Simulation summary

RPBE predicts that a single Mo adatom on Cu(100) with Ni in a quarter of its top layer (remark: not checked against measurements; functionals disagree on its spin; the added element's arrangement is assumed) has an Ed (hopping, easiest direction) of 0.777 eV.

one-shot HSE06 on r2SCAN+rVV10 orbitals and geometries predicts that a free-standing Hf0.5Zr0.5O2 slab (parent phase: polar orthorhombic Pca21, orientation: (100), cation layers: 6) (polar axis c, Hf and Zr in alternate planes, 1×2 cell, bare, doped with 2 Gd for Hf and 1 O vacancy per 51 Å² cell, dopants in the outermost cation layer at the face with the lower vacuum level before doping) (remark: not checked against measurements; the doped film is only metastable) has a ΔE_sol (host + bixbyite Gd2O3 → doped host + monoclinic HfO2) of 0.122 eV per Gd.

optB88-vdW//rev-vdW-DF2 gives the reaction AlH(CH3)2F* + IrF5* → Al(CH3)2F* + IrHF5* on the Al/Ir-terminated IrAl(110) surface (remark: the same calculation in rev-vdW-DF2 missed its lab check; a bond is so stretched that an adsorbate may be little more than its pieces; only an estimate, as no saddle converged; the top lies below the separated reactants or products) an activation barrier from reactants adsorbed at infinite separation of 0.71 eV.

r2SCAN+rVV10 gives the etch step *Hf + *OH + HF(g) + H2O(g) → *Hf-F + H2O(g) + H2O(g) (HF turning OH into H2O, with H2O as the proton's relay) on amorphous HfO2 surface with an OH density of 6.7 nm⁻² (surface area of 1.19 nm² per cell) (remark: not checked against measurements; one patch of a glass that a learned potential made; the barrier may be largely the molecule's release from another site) a ΔE‡ relative to the adsorbed state of 0.37 eV, an energy of the transition state relative to the isolated reactants of -1.38 eV and an Ea,rev (from the adsorbed products) of 0.47 eV.

GGA-PBEsol gives wurtzite AlN with Ca on 8.33% of the cation sites and Ti on 8.33% of the cation sites ((0001) film at +3% biaxial strain, one quasi-random Al40Ca4Ti4N48 cell, single domain) (remark: the same calculation in r2SCAN+rVV10 missed its lab check) a d33,f (clamped film, out-of-plane) of 13.85 pm/V.

r²SCAN gives an O atom (neighbours Ga at 1.88 Å (which has 4 O), Ga at 1.88 Å (4 O), Ga at 1.92 Å (3 O); 2.96 Å from the defect) at an O vacancy holding one H (charge 0; as H on metal; the missing O was bonded to 2 Ga and 1 Zn; nearest metals Ga at 1.6 Å, Ga at 1.8 Å, Zn at 2.2 Å, Ga at 2.9 Å and Ga at 3.1 Å) in amorphous ternary oxide containing gallium and zinc in a mole ratio of 5 to 1 (remark: not checked against measurements; a learned potential made the glass; it may ionize in a larger cell; this form is never the stable one in HSE06) a ¹⁷O a_iso of -62.9 MHz, a ¹⁷O HFC tensor principal value of least magnitude of -51.1 MHz, an intermediate-magnitude principal component of the oxygen-17 hyperfine interaction of -51.3 MHz and an oxygen-17 principal hyperfine parameter A of largest magnitude of -86.1 MHz.

ωB97M-V/C-PCM//B3LYP-D4 predicts that the breaking of the Si-N bond in a cluster model of SiBN, Si(OH)3-NHBH2, on reaction with OH⁻ in the aqueous phase (with 3 extra explicit water molecules and 1 M etchant, via an associative route) (remark: this method missed its lab check; the change with temperature is unreliable; ωB97M-V's Si-N barriers are far below those from measured etch rates) has a log10 of the pseudo-first-order Eyring rate constant per bond in s⁻¹ at 80 °C and 1 mol/L etchant of 3.3.

HSE06-D3(BJ)//r2SCAN+rVV10 predicts that the reaction Sr(OCH3)* + F* → Sr vacancy + SrF(OCH3)(g) at a top Sr atom (originally bonded to 7 F) on SrF2 (111) surface (surface area of 1.29 nm² per cell) (remark: not checked against measurements) has an E_des of the etch product of 6.54 eV.

r2SCAN with a full core hole gives an O atom (neighbours Zn at 1.91 Å (which has 4 O), Zn at 2.04 Å (5 O), Zn at 2.06 Å (4 O), In at 2.14 Å (6 O)) in amorphous InGaZnO4 of low density (5.53 g/cm³) (defect-free, quenched sample 1, 1 eV broadening, energy scale calibrated to ZnO's measured peak) (remark: not checked against measurements; a learned potential made the glass) an O K-edge absorption cross section at the 1st of 4 peaks of 1.27 Mb, a peak absorption cross section at the oxygen K edge (2nd peak out of 4) of 0.65 Mb, an O K-edge XANES peak cross-section (peak 3 of 4) of 0.49 Mb and an absolute height of the 4th of 4 oxygen K-edge XAS peaks of 0.39 Mb.

DD-RSH-CAM predicts that nickel substituting for boron (Ni_B) in cubic BN (boron nitride) (F-43m) (remark: a charge may not be stable; this method missed its lab check) has a lowest value of q among the stable charge states of -2 e.

one-shot HSE06 on r2SCAN+rVV10 orbitals and geometries predicts that a free-standing (100) film of 2 cation layers cut from α-PbO2-type (Pbcn) TiO2 (indexed on a 4.5 × 5.5 × 4.9 Å cell, bare) (remark: not checked against measurements; the film left that phase as it relaxed, and what it became depends on the search; these methods wrongly put other TiO2 phases below rutile) has an excess energy over the rutile-type (P42/mnm) bulk crystal of 970.3 meV per cation.

transition-state theory on r2SCAN+rVV10 (no better than guessing on published processes) gives the initial uptake of RuO4 after the inhibitor CF3COOH (100 Pa; a full layer wherever it stays) on bare TiN(100) versus amorphous Si3N4 with 4.3 NH2 and 4.3 NH per nm² (precursor at 10 Pa) (remark: this method missed its lab check on sticking probabilities; first steps on ideal surfaces, not a film's selectivity; one patch of a glass that a learned potential made; the slab has a lower form; this approach missed its lab check on selectivity; uptake on Si3N4 is rough; uptake on TiN(100) is rough) a decimal log of the ratio of uptake rates on TiN(100) and on Si3N4 at 150 °C of 21.0 and a decimal log of the ratio of uptake rates on TiN(100) and on Si3N4 at 250 °C of 16.8.